DFT results

With r²SCAN+SOC, we obtain for K substituting for Sr (14-fold site) in Sr3Mg2 (space group P4/mbm) (1 in 24) a D(E) averaged from about 0.4 eV below to about 0.4 eV above E_F of 0.987 states/eV per atom.
Calculations on the (1 0 0) surface of Ti2CuH2 (space group I4/mmm, no. 139) (9.3 Å thin film) with r²SCAN yield a WF of 3.83 eV.
Calculations on a Ni substitutional on Pt (NiPt) in PtAu (space group R-3m, no. 166) (site fraction 1/16) with r²SCAN yield a substitution energy of 0.33 eV.
With PET-MAD-S 1.6 (machine-learned potential), we obtain for the (1 0 0) surface of La2Au2Ga (space group P4/mbm, no. 127) (7.9 Å thin film) a γ_surf of 0.97 J m⁻².
With GGA-PBEsol, we obtain for the (1 0 0) surface of La2Ir2Pt2P3 (space group I-4m2, no. 119) (6.1 Å thin film) a D(E) averaged from about 0.2 eV below to about 0.2 eV above E_F of 0.673 states/eV per atom.
Calculations on Mo2S2SeTe (space group Pm, no. 6) with r²SCAN yield an effective mass of electrons of 0.67 m_e.
With GGA-PBEsol, we obtain for the (100) surface of La2Ir2Ni (space group Immm) (8.5 Å film) a D(E) averaged from about 0.2 eV below to about 0.2 eV above E_F of 0.973 states/eV per atom.
With HSEsol, we obtain for a (111) film of Pd2Ni6N (about 8 Å thick (on the ordered crystal's own axes), with Cu for the outermost Ni) a largest local magnetic moment (spin contribution) of 0.918 μB.
With MACE-MPA-0 (machine-learned potential), we obtain for the (0001) surface of Ni3AuBi8 (space group R-3, no. 148) (3.7 Å thin film) a γ_surf of 0.40 J m⁻².
With DFT-LDA, we obtain for the (10-10) surface of V3Cr3Ge2 (space group R32, no. 155) (9.4 Å thin film) a D(E) averaged from about 0.2 eV below to about 0.2 eV above E_F of 0.963 states/eV per atom.
Calculations on Sn5CdTeSe5 (space group Cm, no. 8) with PET-MAD-S 1.6 (machine-learned potential) (remark: doubtful: the cells may differ in a second way, such as a distortion that only some of them made, so their differences needn't come from the stated change) yield an E_mix (ref. Sn5CdSe6 and Sn5CdTe6, both C2/m) of 4.289 meV/atom.
With r²SCAN+D3(BJ)-ATM, we obtain for the (1 0 0) surface of InTaO4 (space group Cmmm, no. 65) (6.8 Å thin film) an ionization potential (IP) of 7.61 eV.